{"compound": "α-cristobalite SiO2(101) with 4.9 single silanols per nm²", "system": "reaction O-Fe(iPr-amd)* + H2O + H2O → O-Fe(OH)* + HiPr-amd + H2O (co-reactant's ligand exchange; following O-H* + Fe(iPr-amd)2 → O-Fe(iPr-amd)* + HiPr-amd; the grafted Fe is bonded to one O and one OH of the surface; iPr-amd = N,N'-diisopropylacetamidinato), 1.63 nm² cell", "method": "HSE06-D3(BJ)//r²SCAN+rVV10", "remark": "r2SCAN+rVV10 missed its lab check on barriers", "energy barrier measured from the adsorbed state [eV]": 0.34, "ΔETS with reactants at infinite separation as reference [eV]": -1.01, "reverse barrier height with respect to the products in their adsorbed state [eV]": 0.34, "energetic span δE, max(Ej − Ei) with state j after state i, desorption included [eV]": 2.16}
{"compound": "indium phosphide (InP)", "system": "Pt_In, total magnetization (μB): 3 for q = 0, 2 for q = -1", "method": "DD-r²SCAN + one-dimensional multiphonon theory with HSE06 coupling", "remark": "the spin is unsure; from an extrapolated curve; other routes probably dominate; such values missed their lab check badly, and real capture can be far faster", "hole capture cross section by direct multiphonon emission at 300 K for the defect in charge state -1 [cm²]": 2e-20}